First-principles data

film of hexagonal NiAs(10-10) on rutile-type RuO2(100) | r2SCAN+rVV10 | work of separation 1.31 J m⁻² | shortest interfacial contact distance 1.76 Å | contact potential -0.687 eV
film of tetragonal RbN3(112) on tetragonal Cu2HgSiTe4(110), fit 2 | r2SCAN+rVV10 | work of separation 0.426 J m⁻² | shortest interfacial contact distance 1.93 Å | interface dipole -1.63 eV
film of orthorhombic TaVO5(100) on rhombohedral MgAl2Se4(0001) | r2SCAN+rVV10 | work of separation 0.0833 J m⁻² | shortest interfacial contact distance 2.03 Å | interface dipole 0.896 eV
film of trigonal SiO2(10-10) on chalcopyrite CuBS2(101) | r2SCAN+rVV10 | work of separation 1.78 J m⁻² | shortest interfacial contact distance 1.41 Å | interface dipole 2.46 eV
film of TaN(11-20) [P-6m2] on tetragonal Nb3Si(110) | r2SCAN+rVV10 | work of separation 4.45 J m⁻² | shortest interfacial contact distance 2.29 Å | contact potential 0.321 eV
film of orthorhombic GeS(100) on rhombohedral RbHoO2(10-11), fit 4 | r2SCAN+rVV10 | work of separation 0.228 J m⁻² | shortest interfacial contact distance 3.37 Å | interface dipole 1.26 eV
I4/mmm MoSi2(001) on Cmcm DyCl3(001) | r2SCAN+rVV10 (remark: this method failed a lab check: work of separation) | work of separation 0.236 J m⁻²
film of orthorhombic ScAlN2(010) [wurtzite (10-10)] on cubic SrTiO3(110), fit 2 | r2SCAN+rVV10 | work of separation 1.79 J m⁻² | shortest interfacial contact distance 1.93 Å | interface dipole -1.51 eV
film of rhombohedral Bi4Se3(0001) on chalcopyrite CaGeN2(110) | r2SCAN+rVV10 (remark: this method failed a lab check: work of separation) | work of separation 0.467 J m⁻²
film of C-type Lu2Si2O7(010) on rhombohedral ZnPtF6(12-32) | r2SCAN+rVV10 | work of separation 1.53 J m⁻² | shortest interfacial contact distance 1.90 Å | interface dipole -1.59 eV
film of tetragonal Ti5Si4(100) on hexagonal WC(10-10) | r2SCAN+rVV10 | work of separation 4.27 J m⁻² | shortest interfacial contact distance 1.85 Å | contact potential -1.61 eV
film of cubic HoTe(100) on orthorhombic Zn2SnO4(001) [spinel (100)] | r2SCAN+rVV10 (remark: this method failed a lab check: work of separation) | work of separation 2.62 J m⁻²
film of cubic BAs(110) on rhombohedral YOF(0001) | r2SCAN+rVV10 | work of separation 0.512 J m⁻² | shortest interfacial contact distance 1.46 Å | interface dipole 1.61 eV
film of cubic BAs(111)B on hexagonal K3P(0001), fit 3 | r2SCAN+rVV10 | work of separation 1.08 J m⁻² | shortest interfacial contact distance 3.26 Å
P63mc GaN(0001)B on P63/mmc MoSe2(0001), fit 2 | r2SCAN+rVV10 | work of separation 0.606 J m⁻² | shortest interfacial contact distance 2.46 Å | interface dipole 0.225 eV
film of face-centered cubic Al(111) on hexagonal perovskite Ba5Ta4O15(0001), fit 2 | r2SCAN+rVV10 (remark: this method failed a lab check: work of separation) | work of separation 0.536 J m⁻²
film of trigonal Ta2C(01-11) on hexagonal BaAg5(10-10) | r2SCAN+rVV10 | work of separation 2.09 J m⁻² | shortest interfacial contact distance 2.64 Å | contact potential 0.397 eV
film of hexagonal Cr2AlC(0001) on rhombohedral Ti8C5(0001) | r2SCAN+rVV10 | work of separation 5.55 J m⁻² | shortest interfacial contact distance 1.90 Å | contact potential -0.298 eV
film of body-centered cubic Ta(110) on rhombohedral RbLaS2(0001) | r2SCAN+rVV10 (remark: this method failed a lab check: work of separation) | work of separation 0.274 J m⁻²
film of orthorhombic Ni2Si(101) on orthorhombic Cu3Sn(021) | r2SCAN+rVV10 | work of separation 2.77 J m⁻² | shortest interfacial contact distance 2.32 Å | contact potential 0.457 eV
film of cubic perovskite RbCaF3(110) on rhombohedral CuInO2(01-12) | r2SCAN+rVV10 | work of separation 1.01 J m⁻² | shortest interfacial contact distance 2.15 Å | interface dipole -0.479 eV
film of cubic TiW(100) [bcc (100)] on orthorhombic Zr3AlN(010) | r2SCAN+rVV10 | work of separation 3.55 J m⁻² | shortest interfacial contact distance 2.58 Å | contact potential -0.177 eV
film of 3C-Ag(111) on hexagonal TaSi2(0001), fit 3 | r2SCAN+rVV10 | work of separation 2.27 J m⁻² | shortest interfacial contact distance 2.52 Å | contact potential 0.234 eV
film of hexagonal YGa2(10-11) on hexagonal K3Bi(0001), fit 2 | r2SCAN+rVV10 (remark: this method failed a lab check: work of separation) | work of separation 0.549 J m⁻²
film of tetragonal Sn(101) on cubic V3Sb(111) | r2SCAN+rVV10 | work of separation 2.71 J m⁻² | shortest interfacial contact distance 2.66 Å | contact potential 0.211 eV
R-3m La2GeI2(0001) on C2/m As2Te3(001) | r2SCAN+rVV10 | work of separation 0.222 J m⁻² | shortest interfacial contact distance 3.61 Å | interface dipole -0.0970 eV
Fm-3m PbTe(110) on P-4m2 Si3Ge(112) [diamond structure (110)] | r2SCAN+rVV10 | work of separation 1.14 J m⁻² | shortest interfacial contact distance 2.56 Å | interface dipole -0.667 eV
P4/nmm TaMoN(001) on Im-3m W(110), fit 2 | r2SCAN+rVV10 | work of separation 2.95 J m⁻² | shortest interfacial contact distance 2.15 Å | contact potential -2.27 eV
film of hexagonal La(0001) on β-DyH2(111) | r2SCAN+rVV10 | work of separation 1.63 J m⁻² | shortest interfacial contact distance 2.41 Å | contact potential 0.449 eV
film of tetragonal Tb2O2Te(101) on tetragonal BaSe3(100) | r2SCAN+rVV10 | work of separation 0.454 J m⁻² | shortest interfacial contact distance 2.88 Å | interface dipole -1.35 eV
P-3m1 HfS2(0001) on P31c Si3N4(10-10) | r2SCAN+rVV10 | work of separation 0.556 J m⁻² | shortest interfacial contact distance 2.29 Å | interface dipole -0.686 eV
film of 4H-CdBr2(0001) [4H polytype] on cubic InP(111)B | r2SCAN+rVV10 | work of separation 0.243 J m⁻² | shortest interfacial contact distance 3.29 Å | interface dipole -0.364 eV